DFT results

With rev-vdW-DF2, we obtain for the band of the C-C stretch of CH3 bonded to C (mixed with the N-C stretch of CH3 bonded to N; the higher in wavenumber of 2 such; one mode per cell) at the reacting site before the step (O)2Hf(NEtMe)2* + H2O → (O)2Hf(NEtMe)(OH)* + HNEtMe (earlier: Hf(NEtMe)4 binds at O-H and loses NEtMe as HNEtMe, then the grafted group loses NEtMe as HNEtMe to another O-H) on a-SiO2 terminated by OH at an areal density of 4.1 nm⁻² (1.5 nm² cell) (remark: one small patch, and a learned potential made the glass) an average length of the stretching bonds of 1.524 Å.